Calculated properties

AgCr4NiSe8 (silver chromium nickel selenide) [F-43m]; LDA (remark: doubtful: it includes the strain energy of another functional's geometry); formation energy -0.32 eV/atom
KAlO2 (potassium aluminum oxide) [Pna21]; PBEsol (remark: without LO-TO splitting); highest zone-center phonon frequency 888 cm-1
MoN (molybdenum nitride) [P63/mmc]; PBEsol (remark: without LO-TO splitting); highest zone-center phonon frequency 612 cm-1
intermetallic MgIn3 [Pm-3m]; PBEsol+SOC; calculated band gap 0.00 eV